Calculated properties

With r²SCAN, we obtain for an In atom (bonded to 6 O; 2.72 Å from the defect) at interstitial H (charge +1; as a hydroxyl; nearest metals Ga at 2.4 Å, In at 2.7 Å, Ga at 3.3 Å, Zn at 3.5 Å and Ga at 3.7 Å) in low-density a-InGaZnO₄ (ρ = 4.75 g/cm³) (remark: such values missed their lab check, which had only other elements; a learned potential made the glass) a ¹¹⁵In nuclear quadrupole coupling constant (C_Q) of -236 MHz and an EFG tensor asymmetry of 0.29.